HgZnSeTe in C2, P1 order with 67% unlike pairs; DFT (r2SCAN); energy relative to the Cc order: 8.529 meV/atom
Mg3S2Se in No. 8; DFT (r2SCAN); energy relative to the Cc order: 2.612 meV/atom
MgHg2S3 in No. 8, Imm2 ordered phase; SevenNet-l3i5 (machine-learned potential); energy relative to the Cc order: -0.059 meV/atom
CuInSeS in Cc, P1 order with 67% unlike pairs; mBEEF (remark: doubtful: it includes the strain energy of another functional's geometry); energy relative to the Cc order: -0.647 meV/atom